First-principles data

Formula; Symmetry; Theory; Remark; Result
Ag4OSe; P4mm, no. 99; GGA-PBEsol; -; "elastic stiffness constant C11 86.92 GPa; elastic stiffness constant C12 30.82 GPa; elastic stiffness constant C13 19.89 GPa; elastic stiffness constant C33 28.45 GPa; elastic stiffness constant C44 -0.23 GPa"
AgPt2Ga; I4/mmm, no. 139; GGA-PBEsol; doubtful: the cell is unstable against strain in DFT; "elastic stiffness constant C11 204.4 GPa; elastic stiffness constant C12 224.2 GPa; elastic stiffness constant C13 179.8 GPa; elastic stiffness constant C33 247.5 GPa; elastic stiffness constant C44 60.17 GPa"
Ag2SnF6; P-31m; SG4; doubtful: the cell is unstable against strain in DFT; "elastic stiffness constant C11 56.40 GPa; elastic stiffness constant C12 47.30 GPa; elastic stiffness constant C13 56.99 GPa; elastic stiffness constant C33 79.72 GPa; elastic stiffness constant C44 3.80 GPa"
ZrGa2Al3; P-4m2; GGA-PBEsol; doubtful: the cell is unstable against strain in DFT; "elastic stiffness constant C11 145.3 GPa; elastic stiffness constant C12 39.54 GPa; elastic stiffness constant C13 62.79 GPa; elastic stiffness constant C33 190.1 GPa; elastic stiffness constant C44 -31.36 GPa"
HgCN2; R-3m; GGA-PBEsol; -; "elastic stiffness constant C11 93.11 GPa; elastic stiffness constant C12 73.89 GPa; elastic stiffness constant C13 76.72 GPa; elastic stiffness constant C33 206.8 GPa; elastic stiffness constant C44 6.61 GPa"
LiN3; R-3m, no. 166; LDA; doubtful: the cell is unstable against strain in DFT; "elastic stiffness constant C11 78.70 GPa; elastic stiffness constant C12 23.16 GPa; elastic stiffness constant C13 26.50 GPa; elastic stiffness constant C33 197.8 GPa; elastic stiffness constant C44 -25.90 GPa"
La3AlS6; P3m1, no. 156; PET-OMAD-S+D3(BJ) (machine-learned potential); -; "elastic stiffness constant C11 42.64 GPa; elastic stiffness constant C12 109.1 GPa; elastic stiffness constant C13 52.83 GPa; elastic stiffness constant C33 72.66 GPa; elastic stiffness constant C44 32.71 GPa"
LaLuNb2O8; I-4, no. 82; SevenNet-0+D3(BJ) (machine-learned potential); doubtful: the cell is unstable against strain in DFT; "elastic stiffness constant C11 211.1 GPa; elastic stiffness constant C12 114.8 GPa; elastic stiffness constant C13 74.28 GPa; elastic stiffness constant C33 175.4 GPa; elastic stiffness constant C44 33.98 GPa"
LiLaS2; R3m, no. 160; GGA-PBEsol; doubtful: the cell is unstable against strain in DFT; "elastic stiffness constant C11 81.02 GPa; elastic stiffness constant C12 27.83 GPa; elastic stiffness constant C13 9.57 GPa; elastic stiffness constant C33 71.18 GPa; elastic stiffness constant C44 -41.17 GPa"
CsTaF3; Pm-3m; GGA-PBEsol; -; "elastic stiffness constant C11 146.5 GPa; elastic stiffness constant C12 54.75 GPa; elastic stiffness constant C44 -7.75 GPa"
LuVSe4; I4_1/a, no. 88; GGA-PBEsol; doubtful: the cell is unstable against strain in DFT; "elastic stiffness constant C11 100.4 GPa; elastic stiffness constant C12 59.67 GPa; elastic stiffness constant C13 50.78 GPa; elastic stiffness constant C33 85.51 GPa; elastic stiffness constant C44 10.25 GPa"
HfPt5Al4; P4/mmm; GGA-PBEsol; doubtful: the cell is unstable against strain in DFT; "elastic stiffness constant C11 184.6 GPa; elastic stiffness constant C12 234.3 GPa; elastic stiffness constant C13 166.4 GPa; elastic stiffness constant C33 310.4 GPa; elastic stiffness constant C44 85.50 GPa"
In3BP4; R3m, no. 160; GFN1-xTB (tight binding); -; "elastic stiffness constant C11 69.10 GPa; elastic stiffness constant C12 82.04 GPa; elastic stiffness constant C13 58.98 GPa; elastic stiffness constant C33 146.3 GPa; elastic stiffness constant C44 23.16 GPa"
Ba3NP; P6_3/mmc, no. 194; HISS; doubtful: the cell is unstable against strain in DFT; "elastic stiffness constant C11 74.64 GPa; elastic stiffness constant C12 17.96 GPa; elastic stiffness constant C13 10.88 GPa; elastic stiffness constant C33 86.88 GPa; elastic stiffness constant C44 -19.08 GPa"
NaAgPo; P4/nmm, no. 129; SOGGA; -; "elastic stiffness constant C11 56.66 GPa; elastic stiffness constant C12 11.78 GPa; elastic stiffness constant C13 21.73 GPa; elastic stiffness constant C33 42.70 GPa; elastic stiffness constant C44 -5.61 GPa"
NaCu3O2; P-3m1, no. 164; MACE-MPA-0 (machine-learned potential); -; "elastic stiffness constant C11 37.25 GPa; elastic stiffness constant C12 31.93 GPa; elastic stiffness constant C13 14.00 GPa; elastic stiffness constant C33 40.08 GPa; elastic stiffness constant C44 5.01 GPa"
Ti2N; R-3m, no. 166; GGA-PBEsol; doubtful: the cell is unstable against strain in DFT; "elastic stiffness constant C11 341.2 GPa; elastic stiffness constant C12 111.7 GPa; elastic stiffness constant C13 92.91 GPa; elastic stiffness constant C33 312.0 GPa; elastic stiffness constant C44 -2.97 GPa"
AgBS2; I-42d; PET-OMat-S+D3(BJ) (machine-learned potential); -; "elastic stiffness constant C11 143.8 GPa; elastic stiffness constant C12 93.05 GPa; elastic stiffness constant C13 83.63 GPa; elastic stiffness constant C33 110.4 GPa; elastic stiffness constant C44 -246.3 GPa"
LaPdAs2; R-3m; PET-MAD-S 1.6 (machine-learned potential); doubtful: it relaxed to a cell whose proportions differ from the given one's by over 8%; "elastic stiffness constant C11 96.48 GPa; elastic stiffness constant C12 65.05 GPa; elastic stiffness constant C13 47.53 GPa; elastic stiffness constant C33 136.9 GPa; elastic stiffness constant C44 -4.69 GPa"
Hf2Au3Zn; P4mm, no. 99; MACE-MPA-0 (machine-learned potential); -; "elastic stiffness constant C11 127.6 GPa; elastic stiffness constant C12 134.9 GPa; elastic stiffness constant C13 123.3 GPa; elastic stiffness constant C33 193.7 GPa; elastic stiffness constant C44 19.87 GPa"
Y3O4Br; P4/mmm, no. 123; MACE-MPA-0 (machine-learned potential); doubtful: the cell is unstable against strain in DFT; "elastic stiffness constant C11 187.4 GPa; elastic stiffness constant C12 58.40 GPa; elastic stiffness constant C13 13.79 GPa; elastic stiffness constant C33 77.37 GPa; elastic stiffness constant C44 -9.98 GPa"
TiCoAgCu; F-43m, no. 216; MACE-MPA-0 (machine-learned potential); -; "elastic stiffness constant C11 140.0 GPa; elastic stiffness constant C12 147.6 GPa; elastic stiffness constant C44 28.77 GPa"
NbRhAg2; P4/mmm, no. 123; GGA-PBEsol; doubtful: the cell is unstable against strain in DFT; "elastic stiffness constant C11 225.2 GPa; elastic stiffness constant C12 246.0 GPa; elastic stiffness constant C13 117.5 GPa; elastic stiffness constant C33 209.5 GPa; elastic stiffness constant C44 26.43 GPa"
ZrNbMo2Ge2; P4mm, no. 99; HSEsol; doubtful: the cell is unstable against strain in DFT; "elastic stiffness constant C11 239.7 GPa; elastic stiffness constant C12 264.1 GPa; elastic stiffness constant C13 114.6 GPa; elastic stiffness constant C33 407.6 GPa; elastic stiffness constant C44 92.63 GPa"